DFT results

[optB86b-vdW] 2H-NbS₂ in P6₃/mmc, no. 194, Ni-on-Nb substitution, 1 in 8 (remark: doubtful: the cells may differ in a second way, such as a distortion that only some of them made, so their differences needn't come from the stated change): density of states within about 0.4 eV of the Fermi level = 0.561 states/eV per atom
[HSE12s] In₃Pt₂ in P3̄m1, no. 164, Ir-on-Pt substitution, 1 in 12: density of states within about 0.4 eV of the Fermi level = 0.212 states/eV per atom
[PET-MAD-S 1.6 (machine-learned potential)] Hf3Ti2TaN6 in C2/m, (010) surface, 14.0 Å film: surface energy = 2.79 J/m2
[hybrid DFT (HSE06)] Sn₃Pd₃Mg₂ in P6₃/mcm, no. 193, (112̄0) facet, 7.9 Å film: work function = 4.64 eV
[r²SCAN+D3(BJ)] NbZr₃HfN₅ in I4mm, no. 107, (110) facet, 4.5 Å film: surface energy = 1.89 J/m2
[r²SCAN+D3(BJ)] CuSiO₃ in Pmma, no. 51, Sc-on-Cu substitution, 8.33% Sc (remark: not the ground state): lattice constant a = 8.695 Å, lattice constant b = 2.822 Å, lattice constant c = 4.655 Å, mean distance from the doped site to its 4 nearest neighbours = 2.003 Å, change in volume per atom = 1.580 %
[hybrid DFT (HSE06)] TlIO3 in R3m, neutral Tl vacancy, 45-atom cell, from the pure elements (remark: doubtful: it includes the strain energy of another functional's geometry): defect formation energy = 3.01 eV
[hybrid DFT (HSE06)] Co₃RuLa₂ in P6₃/mmc, no. 194, (101̄0) facet, 8.9 Å film (remark: doubtful): work function = 2.29 eV
[BEEF-vdW] HfLi₂Na₂O₄ in C2/m, no. 12, (001) facet, 18.4 Å film: electron affinity = 1.78 eV
[r²SCAN+D3(BJ)] ordered GaSe₀.₂₅S₀.₇₅ in C2/m, no. 12: energy of formation = -0.79 eV/atom
[mBEEF] AlAg₂Te₃ in Cc, no. 9, neutral vacancy on the Te sublattice (site 3 of 3), 36-atom cell, from the pure elements (remark: doubtful: it includes the strain energy of another functional's geometry): defect formation energy = 1.40 eV
[HSEsol] YbIr in Pm-3m, (110) surface, 13.9 Å film (remark: doubtful: it includes the strain energy of another functional's geometry): surface energy = 1.38 J/m2
[HSEsol] CoAuS₂ in P6₃/mmc, no. 194, (112̄0) facet, 8.3 Å film: calculated smallest direct gap = 1.199 eV
[BEEF-vdW] Sr2Ag in C2/m, (001) surface, 22.5 Å film (remark: doubtful: it includes the strain energy of another functional's geometry): surface energy = 0.48 J/m2
[hybrid DFT (HSE06)] SiO₂ in P1̄, no. 2, Be-on-Si substitution (site 1 of 2), 1 in 12: calculated widest gap near the Fermi level = 5.096 eV, calculated gap between filled and empty levels = 2.270 eV, net spin moment of the cell = 2 μB, largest spin moment on one atom = 0.414 μB; vs experiment: undoped SiO2 (α-quartz, P3121): band gap 8.9 eV
[DFT (LDA)] Al₂Au₃ in Pnma, no. 62, In-on-Au substitution (next to 6 Al and 4 Au), 1 in 24 (remark: doubtful: it includes the strain energy of another functional's geometry): substitution energy = 1.41 eV
[HSE12s] Zr2RhPt3Si4 in P-4m2, neutral Si vacancy (site 3 of 3), 40-atom cell: density of states within about 0.4 eV of the Fermi level = 0.268 states/eV per atom
[DFT (LDA)] Sn₂Ni₃ in R3̄m, no. 166: density of states within about 0.2 eV of the Fermi level = 0.590 states/eV per atom
[DFT-PBEsol] InAuCo in P3m1, no. 156, (112̄0) facet, 8.9 Å film: work function = 4.52 eV
[DFT-PBEsol] ZnAuLaCa in F4̄3m, no. 216: energy of formation = -0.52 eV/atom
[DFT (r2SCAN)] BaCaPt2Ga2 in P-3m1, (11-20) surface, 6.6 Å film: surface energy = 0.91 J/m2
[DFT (LDA)] PdPt₂Sr₆ in P3̄1m, no. 162, (101̄0) facet, 12.7 Å film: work function = 2.08 eV
[HSE03] In₅Al₇Fe₉ in P1, no. 1 (remark: doubtful: it includes the strain energy of another functional's geometry): energy of mixing from Fe3Al4 and Fe3In4 in the C2/m structure = 60.12 meV/atom
[BEEF-vdW] Mn₂CdBr₆ in P3̄1m, no. 162, 2D slab, 1 layer: electron affinity = 4.56 eV
[DFT-PBEsol] Hf6ReW2Pt3 in Cmmm: longitudinal speed of sound in a polycrystal = 4.122 km/s, transverse speed of sound in a polycrystal = 2.031 km/s, elastic Debye temperature = 261.0 K
[v2-sregTM] PrMnSi in P4/nmm, (100) surface, 3.9 Å film: density of states within about 0.2 eV of the Fermi level = 2.194 states/eV per atom, spin polarisation near the Fermi level = 53.73 %, largest spin moment on one atom = 2.860 μB
[PET-OMat-S (machine-learned potential)] Al₄NiRh₂Ru in Amm2, no. 38, Li-on-Ni substitution, 1 in 4: substitution energy = 0.76 eV
[vdW-DF3-opt1] ordered Ba₀.₅Ca₀.₅TaO₃ in P4/mmm, no. 123: density of states within about 0.4 eV of the Fermi level = 0.247 states/eV per atom
[DFT (r2SCAN)] Ru₃Mo₂Si₃Ge₂ in P2/m, no. 10, neutral vacancy on the Mo sublattice, 30-atom cell: density of states within about 0.4 eV of the Fermi level = 0.440 states/eV per atom
[r²SCAN+D3(BJ)] Sn₃In₄O₁₂ in P1, no. 1, Mg-on-In substitution (site 3 of 4), 1 in 8: substitution energy = 0.05 eV
[hybrid DFT (HSE06)] SrCuMnSe3 in P21/m, (010) surface, 3.9 Å film (remark: doubtful): electron affinity = 5.01 eV
[DFT (r2SCAN)] ZnPbAsSb in I212121: density = 6.548 g/cm³, mean distance to the nearest neighbour = 2.591 Å, lattice constant a = 6.164 Å, lattice constant b = 6.165 Å, lattice constant c = 12.53 Å, mean distance from Pb to its 4 nearest neighbours = 2.828 Å